Simulation summary

compound  case  theory  remark  result
glassy Si33.33O66.67  Zn atom occupying a Si site (Zn_{Si}), mean over sites, Fermi level at the valence band's top, against hcp Zn and Si  r2SCAN meta-GGA  the same calculation in HSE06 failed its lab check; a learned potential made the glass  formation energy of the 0 charge state 8.30 eV; formation energy of the -1 charge state 10.36 eV; formation energy of the -2 charge state 13.55 eV
amorphous Zr2Al2O7  O vacancy, mean over sites, Fermi level at the valence band's top, against O2 molecules  r2SCAN meta-GGA  the same calculation in HSE06 failed its lab check; a learned potential made the glass  formation energy of the +2 charge state -0.14 eV; formation energy of the +1 charge state 3.01 eV; formation energy of the 0 charge state 6.25 eV; formation energy of the -1 charge state 10.27 eV; formation energy of the -2 charge state 14.20 eV
glassy Hf18.18Si18.18N18.18O45.45  H interstitial (H_{i}), mean over sites, Fermi level at the valence band's top, against H2 molecules  HSE06 hybrid DFT  this method failed its lab check in oxides; a learned potential made the glass  formation energy of the +1 charge state -2.43 eV; formation energy of the -1 charge state 3.36 eV
glassy Sn33.33O66.67  W atom occupying a Sn site (W_{Sn}), mean over sites, Fermi level at the valence band's top, against bcc W and grey Sn  r2SCAN meta-GGA  the same calculation in HSE06 failed its lab check; a learned potential made the glass  formation energy of the +2 charge state -4.81 eV